According to DFT (r2SCAN), LaPd3O in P4/nmm has a mass density of 8.82 g/cm³, a cohesive energy per atom of 5.16 eV per atom and a density of states at the Fermi energy of 0.791 per eV per atom.
According to DFT (r2SCAN), Ra₂BaTeO₆ in Pc has a mass density of 7.52 g/cm³, an E_hull (compound itself excluded from the hull) of 46 meV per atom and a cohesive energy per atom of 4.81 eV per atom.
At the DFT (r2SCAN) level, LuOF in R3̄m shows a mass density of 9.29 g/cm³, an E_hull (compound itself excluded from the hull) of 14 meV per atom and a cohesive energy per atom of 6.77 eV per atom.
At the r²SCAN+U level, AgMnCl4 in R-3 shows a mass density of 3.43 g/cm³.
According to DFT (r2SCAN), TiBe₂C₂ in P3̄m1 has a mass density of 3.67 g/cm³, an E_hull (compound itself excluded from the hull) of 15 meV per atom and a density of states at the Fermi energy of 0.081 per eV per atom.
At the DFT (PBE) level, HfSn(PO₄)₂ in P1 shows a mass density of 4.27 g/cm³, an E_hull (compound itself excluded from the hull) of -3 meV per atom and a cohesive energy per atom of 5.90 eV per atom.
In experiments on SrFe2As2 (ThCr2Si2 type, I4/mmm), the density is 6.098 g/cm³ (single crystal, 250 K, single-crystal x-ray diffraction). According to DFT (PBE), orthorhombic SrFe₂As₂ has a mass density of 6.12 g/cm³, an E_hull (compound itself excluded from the hull) of -38 meV per atom, a cohesive energy per atom of 4.03 eV per atom and a density of states at the Fermi energy of 0.18 per eV per atom.
At the DFT (r2SCAN) level, Pd3ScO4 in Pm-3n shows a mass density of 7.52 g/cm³, an E_hull (compound itself excluded from the hull) of 310 meV per atom, a cohesive energy per atom of 4.72 eV per atom and a density of states at the Fermi energy of 0.47 per eV per atom.